DFT results

α-Al2O3 in R-3c, Si on Al's site, net spin 1 μB at charge -2 and 0 μB at charge -3 by DD-r2SCAN (remark: such values missed their lab check) -> vertical defect-to-conduction-band transition energy, initial charge -3 3.90 eV, photon energy of vertical emission on hole capture at charge -3, if radiative 6.25 eV
Bi-doped GaN (P63mc, 6.25% of N sites substituted, 2.7×10²¹ cm⁻³), periodic array of neutral dopants, at the undoped r2SCAN lattice, no spin-orbit coupling by HSE06 on r2SCAN geometries (remark: not checked against measurements) -> theoretical mean energy of the lowest Bi p level in the gap (above the valence band edge) 1.04 eV, theoretical bottom of the lowest Bi p level in the gap (above the valence band edge) 0.59 eV, theoretical top of the lowest Bi p level in the gap (above the valence band edge) 1.40 eV, filling of the lowest Bi p level in the gap 100 %, share on Bi of the lowest Bi p level in the gap 36 %
Ga₂O₃ in the amorphous state, Ga atom (bonded to 4 O; to 5 O without the defect; 2.05 Å from the defect) at an O vacancy (charge +2; the missing O was bonded to 3 Ga; nearest metals Ga at 1.6 Å, Ga at 2.1 Å, Ga at 2.2 Å, Ga at 3.1 Å and Ga at 3.3 Å) by LAK on r2SCAN geometries (remark: such values missed their lab check; a learned potential made the glass; includes a lasting rearrangement of the glass) -> gallium-71 quadrupolar coupling C_Q 32.9 MHz
reaction Rh(EtCp)(chd)* → Rh(EtCp)* + chd* on Rh(111) precovered with 7.6 O per nm², 1.57 nm² cell, chd: 1,3-cyclohexadiene by harmonic transition-state theory on rev-vdW-DF2 (remark: this method missed its lab check on clean surfaces' barriers; the layer has a lower arrangement that the search missed; counts from the reactant's rearranged layer; the top may be too high, as its layer is in a higher form than the reactant's; the search may have missed a lower arrangement of the layer; any barrier to entering the layer is left out; DFT didn't follow the whole path; may be too fast, as any rise to the separated fragments isn't counted) -> log10 of the reactive uptake coefficient at 300 °C, excluding site blocking by the layer -3.0
Cu(CF3C(O)CC(CF3)O) adsorbed on Al/Cu-terminated η2-CuAl(001) (axes b < c < a) by RPBE//rev-vdW-DF2 (remark: the same calculation in rev-vdW-DF2 missed its lab check) -> formation energy E_f with respect to solid copper and gaseous H₂O, CH₄, HF and H₂ 11.09 eV
TiB2 in P6/mmm, F trapped at a vacancy of B by PBEsol on rescaled r2SCAN geometries (remark: not checked against measurements) -> log10 of the vacancy concentration per host atom required to trap 50% of the F at 100 °C -47.2, log10 of the vacancy concentration per host atom required to trap 50% of the F at 400 °C -26.3, log10 of the vacancy concentration per host atom required to trap 50% of the F at 800 °C -16.6
the reaction Al(CH3CH(CH2)CH3)3Cl* + ZrCl3* → Al(CH3CH(CH2)CH3)2Cl* + Zr(CH3CH(CH2)CH3)Cl3* on Al-terminated D023-ZrAl3(110) by RPBE//rev-vdW-DF2 -> barrier height from the separately adsorbed reactants 0.72 eV
gas-phase ion-pair formation e⁻ + MnCp(CO)2(OH2) → MnCp(CO)2⁻ + H2O⁺ + e⁻ by PBE0-D3(BJ)//ωB97X-D3(BJ) (remark: not checked against measurements; the double hybrid and the other functionals disagree) -> reaction threshold energy from thermochemistry at 0 K 11.50 eV
Ga7AlAs8 in F-43m, Si on Ga's site, an ordered alloy, on the 4a site with 4 As neighbours at a mean 2.46 Å, with the pure elements as reservoirs by rev-vdW-DF2 with HSE06 band edges (remark: not checked against measurements) -> formation energy ΔEf with the Fermi level at the center of the bandgap 0.83 eV, favoured charge state with the Fermi energy at the middle of the band gap 1 e
H-terminated Ge(100)-(2×1) (one H per dimer atom), etch step Br2(g) → Br (on a further H) + Br (on the site's own Ge and its neighbour Ge), with the surface's Ge-Ge (the named bond) and Ge-H parted, which frees HBr (the first reaction of Br2 near the Ge-Ge dimer bond of (*Ge)2(*GeH)GeBr), 1.28 nm² cell by r2SCAN+rVV10 (remark: this method missed its lab check on barriers; another bond may react more easily) -> barrier height ΔE‡ above the adsorbed pre-reaction complex 0.35 eV, TS energy relative to isolated reactants -0.08 eV, backward barrier 1.07 eV
A-type La₂O₃, Zr substituting for La (ZrLa), charge 0, spin 1/2, about Cs symmetry, nucleus: La with 7 O at 2.36 to 2.69 Å, 4.02 Å from the atom with the most spin, mean of 2 alike by DD-PBE0 on HSE06 geometries (remark: hardly checked against measurements for such a metal; this charge is never the stable one; the isotropic part lacks core polarization) -> isotropic hyperfine constant a_iso of ¹³⁹La 13.0 MHz, axial component T of the ¹³⁹La A-tensor (A∥ = a_iso + 2T) 0.63 MHz
amorphous InGaZnO4 of low density (5.24 g/cm³), O atom (bonded to 1 In and 2 Ga; 3.66 Å from the defect) at an O vacancy holding one H (charge -1; as H on metal; the missing O was bonded to 2 In and 1 Zn; nearest metals In at 1.5 Å, In at 1.8 Å, Zn at 2.1 Å, Ga at 3.3 Å and Zn at 3.5 Å) by r²SCAN (remark: such values missed their lab check; a learned potential made the glass; it may ionize in a larger cell; metals trap two of the electrons, and in HSE06 such forms are almost never as stable as charge +1) -> ¹⁷O C_Q 3.65 MHz, electric field gradient asymmetry parameter 0.24
gas-phase dissociative electron attachment e⁻ + ScCp2(SiH3) → ScCp(SiH3)⁻ + Cp by PBE0-D3(BJ)//ωB97X-D3(BJ) (remark: not checked against measurements; a ground state's spin is unsure) -> reaction threshold energy from thermochemistry at 0 K 3.63 eV
6-layer MoS₂ stacked AbA BcB AbA CaC BcB CaC from bottom to top, sites lettered from the bottom, anions in capitals by r2SCAN+rVV10 -> vertical distance between the adjacent surface atomic planes of layers 1 and 2, counted from the bottom 3.103 Å, vertical distance between the adjacent surface atomic planes of layers 2 and 3, counted from the bottom 3.094 Å, vertical distance between the adjacent surface atomic planes of layers 3 and 4, counted from the bottom 3.092 Å, vertical distance between the adjacent surface atomic planes of layers 4 and 5, counted from the bottom 3.094 Å, vertical distance between the adjacent surface atomic planes of layers 5 and 6, counted from the bottom 3.104 Å
CH₃Br adsorbed on Si-terminated ZrSi₂(021) (axes c < a < b) by rev-vdW-DF2 -> change in zero-point energy upon adsorption 0.01 eV, q_ads (Bader) -0.09 e, ΔΦ_ads at an area of 0.92 nm² per adsorbate -0.70 eV, highest unscaled harmonic adsorbate frequency ω_max 3105 cm⁻¹
zinc-blende InAs, Ni substituting for In (NiIn), neutral, 3 unpaired electrons, 1e20 defects/cm³ by PBEsol (partly with r2SCAN force constants) + T-matrix and Boltzmann transport (remark: the same calculation in r2SCAN missed its lab check; leaves out scattering by the defect's spin or reorientation; the change in the bonds probably reaches beyond the atoms calculated; from a small supercell, whose images affect the defect strongly; the host's gap nearly or wholly closes in this functional; sensitive to a small gap between the defect's levels) -> κ_lat at 300 K with the defects modeled as pure mass disorder 18.3 W m⁻¹ K⁻¹, lattice thermal conductivity κL at 300 K including only the force-constant perturbation of the defect 14.5 W m⁻¹ K⁻¹
amorphous indium gallium oxide with an atomic In:Ga ratio of 1:5, Ga atom (bonded to 5 O; 2.42 Å from the defect) at interstitial H (charge -1; as H on metal; nearest metals Ga at 1.6 Å, Ga at 2.3 Å, Ga at 2.4 Å, Ga at 2.9 Å and In at 3.2 Å) by r²SCAN (remark: not checked against measurements; a learned potential made the glass; usually not the lowest form at this charge; without the cell's charged background, about 0.2 eV higher per unit of positive charge; with the core hole its sign may differ) -> initial-state Ga 1s core-level binding energy shift relative to the Ga average in the defect-free film 0.37 eV, ΔEB(Ga 1s, initial state) with respect to the same site in the defect-free cell 0.19 eV
baddeleyite (ZrO₂), Al–C complex (AlZr–CO), charge 0, spin 1/2, on the O site with 3 Zr at a mean 2.09 Å, about C1 symmetry, nucleus: Al with 3 O at 1.78 to 1.89 Å and 1 C at 1.95 Å, part of the defect, 1.95 Å from the atom with the most spin by HSE (remark: this charge is never the stable one; the isotropic part lacks core polarization) -> ²⁷Al principal hyperfine constant Aii (smallest in magnitude) -29.8 MHz, aluminum-27 A-tensor principal value ranked second by magnitude -35.1 MHz, principal ²⁷Al hyperfine coupling of largest magnitude -35.8 MHz
Ni1 Si1 in Pnma, randomly distributed W_Ni substitutional defects, 6.2 per 100 lattice sites, or 12% of the Ni sites by GGA-PBEsol (remark: a cell changed shape, which a film might not allow) -> minimum W–W nearest-neighbor distance 2.53 Å, minimum interatomic distance r_min for W-Ni pairs 2.59 Å, minimum interatomic distance r_min for W-Si pairs 2.37 Å, minimum Ni–Ni nearest-neighbor distance 2.48 Å, minimum interatomic distance r_min for Ni-Si pairs 2.20 Å, minimum Si–Si nearest-neighbor distance 2.41 Å
amorphous gallium zinc oxide with an atomic Ga:Zn ratio of 5:1, O atom (bonded to 3 Ga; to 2 Ga without the defect; 3.09 Å from the defect) at an O vacancy with one H 2.0 Å away (charge -1; as H on metal; the missing O was bonded to 3 Ga; the metals nearest to the vacant site are Ga at 1.2 Å, Ga at 1.5 Å, Ga at 2.9 Å, Ga at 3.3 Å and Ga at 3.5 Å) by r²SCAN (remark: such values missed their lab check; a learned potential made the glass; metals trap two of the electrons; includes a lasting rearrangement of the glass) -> ¹⁷O C_Q 6.08 MHz, electric field gradient asymmetry parameter 0.43
interstitial O atom in the vicinity of the a-Al₂O₃/a-InGaZnO₄ interface, 4.4 Å into the amorphous InGaZnO4 from interface 1, bonded to 2 O at charge +2, bonded to 2 Ga + 1 Zn at charge -2 by HSE (remark: one site in one model; a metastable level; includes a wider rearrangement of the stack; the defect moves or rebonds away from this site; not converged with the cell's size; this method missed its lab check; includes rebonding) -> ε_vert(-1→-2) − E_VBM(a-InGaZnO₄) 2.99 eV, structural relaxation energy after vertical charging, q = -1 to q = -2 1.47 eV, ε_vert(-2→-1) − E_VBM(a-InGaZnO₄) 0.37 eV, structural relaxation energy after vertical charging, q = -2 to q = -1 1.14 eV, mass-weighted structural difference between the equilibrium geometries in charge states -1 and -2 3.6 amu^½ Å
a shorted capacitor of tetragonal (P4mm) PbZr0.5Ti0.5O3 (001) between Pd(001) electrodes, 17 cation planes thick, ending in PbO, ordered alloy, fcc Pd strained to fit the film, single domain by LDA on r2SCAN+rVV10 geometries (remark: the same calculation in HSE06 missed its lab check; an interface reacted) -> EC − EF at the interface that the polarisation points away from 1.51 eV, electron Schottky barrier height with polarization pointing toward the interface 1.72 eV, hole SBH at the interface on the tail side of the polarization vector 0.82 eV, φBp at the interface where P points from the film into the electrode 0.61 eV
Rh1 Si1 in P2₁3, added Si atom, having taken the site of one Rh, which it pushed off by r2SCAN + dilute-defect thermodynamics (remark: not checked against measurements; a host atom left its site as it relaxed; may not be converged with the cell's size) -> effective E_f of the defect in stoichiometric material at low T 4.92 eV
shorted capacitor of tetragonal (P42/nmc) Hf0.5Zr0.5O2 (100) between O-ended RuO2(100) electrodes, 8 cation planes thick, ordered alloy, clamped to the polar phase's lattice, pseudocubic indices, fourfold axis in the plane along the polar phase's long axis, rutile RuO2 strained to fit the film, abrupt single-domain model, at the wider of its two interfaces by r2SCAN+rVV10 (remark: not checked against measurements; an electrode reconstructed; the film reconstructed here) -> density of atomic contacts across the interface between film-side Zr and electrode-side Ru 10.1 per nm², minimum Zr(film)–Ru(electrode) interatomic distance d_min 2.94 Å, mean interfacial bond length between film Zr and electrode Ru 3.53 Å
bare RuO2(110), ordered monolayer of the thiol C12H26S (R-SH → RS* + H*, R = dodecyl, H* on a surface anion), 5.1 molecules per nm², 2 per cell by r2SCAN+rVV10 on rev-vdW-DF2 geometries (remark: not checked against measurements; r2SCAN+rVV10's magnetism here may be an artefact) -> work function of the bare surface 5.60 eV
c-BAs, As–Si complex (AsB–SiB), in its lowest form at each charge by r²SCAN (remark: the pair may not be bound; not checked against measurements) -> E(+1/0) - E_VBM 1.07 eV, pressure coefficient of the (+1/0) transition level relative to the valence band maximum -13 meV/GPa, rate of change with pressure of EC − ET for the (+1/0) level 6 meV/GPa
aqueous species Cu(C₈H₄O₄)(H₂O)₂⁻, T-shaped, singlet, ligand bound by 1 carboxyl O; ligand, in any protonation state: phthalate by ωB97M-V/SMD//B3LYP-D4 with no outer waters -> highest occupied MO energy -8.425 eV, energy of the lowest unoccupied molecular orbital (which may be diffuse) 0.629 eV, gas-to-solution transfer energy (continuum solvent model) -370.5 kJ mol⁻¹, dipole moment μ about the centre of mass 11.13 D
amorphous gallium zinc oxide with an atomic Ga:Zn ratio of 1:5, O atom (neighbours Zn at 1.93 Å (which has 4 O), Zn at 1.96 Å (4 O), Zn at 1.99 Å (5 O), Zn at 2.10 Å (5 O)), defect-free, quenched sample 3, 1 eV broadening, energy scale calibrated to ZnO's measured peak by LAK with a full core hole on r2SCAN geometries (remark: such values missed their lab check; a learned potential made the glass) -> O K-edge XANES onset energy at σ = 0.25 Mb 531.87 eV, E_centroid (O K-edge XAS, 528–548 eV) 538.69 eV, O K-edge NEXAFS peak position (1st of 4) 534.7 eV, O K-edge NEXAFS peak energy (2nd peak out of 4) 537.7 eV, O K-edge XANES peak position (peak 3 of 4) 540.1 eV, X-ray absorption peak energy Ep (O K edge, 4th of 4 peaks) 546.6 eV
a single Mo adatom on Pt(111) under 3% of biaxial tension by transition-state theory on RPBE with PBEsol's prefactor (remark: not checked against measurements) -> surface-diffusion hop rate per path, lowest-barrier direction, 25 °C 610 s⁻¹, surface-diffusion hop rate per path, lowest-barrier direction, 100 °C 61000 s⁻¹, surface-diffusion hop rate per path, lowest-barrier direction, 250 °C 1.2e+07 s⁻¹, surface-diffusion hop rate per path, lowest-barrier direction, 400 °C 2.1e+08 s⁻¹
amorphous indium gallium oxide with an atomic In:Ga ratio of 1:1, In atom (bonded to 4 O; to 5 O without the defect; 2.68 Å from the defect) at an O vacancy (charge +2; the missing O was bonded to 2 In and 1 Ga; nearest metals In at 2.1 Å, In at 2.7 Å, Ga at 3.0 Å, Ga at 3.0 Å and Ga at 3.2 Å) by r²SCAN (remark: not checked against measurements; a learned potential made the glass; includes a lasting rearrangement of the glass; without the cell's charged background, about 0.2 eV higher per unit of positive charge; with the core hole its sign may differ) -> initial-state In 1s core-level binding energy shift relative to the In average in the defect-free film 0.22 eV, ΔEB(In 1s, initial state) with respect to the same site in the defect-free cell -0.14 eV
zinc-blende GaAs in F4̄3m, Nb substituting for Ga (NbGa), net spin 1 μB at charge +1 and 2 μB at charge 0 by r²SCAN (remark: such barriers missed their lab check, and real ones can be far lower) -> classical activation energy for electron capture at charge +1, from the CC diagram 1.43 eV, Marcus barrier for electron capture in charge state +1 1.50 eV, height of the crossing point above the initial-state minimum in the configuration coordinate diagram, hole capture at q = 0 0.00 eV, Marcus barrier for valence-band hole capture by the 0 charge state 0.00 eV
the reaction Hf(cyclo[CCHCHCHCH])(N(CH3)2)3* → Hf(N(CH3)2)3* + cyclo[CCHCHCHCH]* on Si-terminated HfSi(210) (axes b < c < a) by RPBE//rev-vdW-DF2 (remark: an adsorbate's ring lies on the surface, and has nearly left its metal) -> activation energy from the adsorbed reactant 1.03 eV